{"compound": "Cr1 K3 Mo2 O6", "space_group": "C2/m, No. 12", "method": "OFR2", "remark": "not the ground state", "density of electronic states g(E) within roughly 0.4 eV on either side of the Fermi level [states/eV per atom]": 0.187, "near-E_F spin polarization [%]": -3.74, "maximum site-projected spin moment [Bohr magnetons]": 2.673}
{"compound": "Mn2NiPt9", "space_group": "P-3m1", "system": "+2.4% biaxial strain in the (0001) plane, other dimensions held", "method": "DFT-r2SCAN", "density of electronic states g(E) within roughly 0.4 eV on either side of the Fermi level [states/eV per atom]": 0.849, "near-E_F spin polarization [%]": -10.54, "maximum site-projected spin moment [Bohr magnetons]": 4.222, "E_strained − E_unstrained [meV/atom]": 25.89, "half-trace of the in-plane stress tensor (compression negative) [GPa]": 10.86}
{"compound": "hcp MoH", "method": "DFT (LDA)", "density of electronic states g(E) within roughly 0.4 eV on either side of the Fermi level [states/eV per atom]": 0.478}
{"compound": "hexagonal VB2", "method": "DFT-r2SCAN", "density of electronic states g(E) within roughly 0.4 eV on either side of the Fermi level [states/eV per atom]": 0.372, "ħω_p (directional average) [eV]": 6.155, "Drude plasma frequency for light polarized in the basal plane [eV]": 5.797, "intraband plasma energy for polarisation parallel to the c axis [eV]": 6.814, "directionally averaged resistivity–mean free path product [10⁻¹⁶ Ω m²]": 7.249, "in-plane ρλ product [10⁻¹⁶ Ω m²]": 7.959}
{"compound": "SrCaCoAl", "space_group": "Cm", "method": "HSE12", "density of electronic states g(E) within roughly 0.4 eV on either side of the Fermi level [states/eV per atom]": 0.582}
{"compound": "Mn1 Ni1 O2", "space_group": "Cmmm, No. 65", "system": "on the lattice of MgNiO2", "method": "DFT-r2SCAN", "density of electronic states g(E) within roughly 0.4 eV on either side of the Fermi level [states/eV per atom]": 0.466, "near-E_F spin polarization [%]": 19.83, "frequency of the highest optical mode at Γ in the computed cell [cm^-1]": 558.3, "maximum site-projected spin moment [Bohr magnetons]": 4.210}
{"compound": "C1 Hf1 Zr2", "space_group": "C2/c, No. 15", "method": "DFT-HSE06", "density of electronic states g(E) within roughly 0.4 eV on either side of the Fermi level [states/eV per atom]": 0.631, "frequency of the highest optical mode at Γ in the computed cell [cm^-1]": 594.6, "ΔH_mix relative to Zr3C (Immm) and Hf3C (Immm) [meV/atom]": 7.953}
{"compound": "N1 Ti1 Zn1 Zr1", "space_group": "P2/m, No. 10", "method": "DFT (LDA)", "density of electronic states g(E) within roughly 0.4 eV on either side of the Fermi level [states/eV per atom]": 0.578}
{"compound": "gamma-MoC", "space_group": "P-6m2, No. 187", "method": "DFT (LDA)", "density of electronic states g(E) within roughly 0.4 eV on either side of the Fermi level [states/eV per atom]": 0.225}
{"compound": "ordered GeS1.75Te0.25", "space_group": "R3m, No. 160", "method": "optB88-vdW", "density of electronic states g(E) within roughly 0.4 eV on either side of the Fermi level [states/eV per atom]": 0.295}
{"compound": "Pd1 Pt7 Zr1", "space_group": "Fmm2, No. 42", "method": "DFT (LDA)", "density of electronic states g(E) within roughly 0.4 eV on either side of the Fermi level [states/eV per atom]": 0.857}
{"compound": "C1 N5 Nb5 V1", "space_group": "P3m1, No. 156", "method": "r²SCAN-L", "density of electronic states g(E) within roughly 0.4 eV on either side of the Fermi level [states/eV per atom]": 0.321}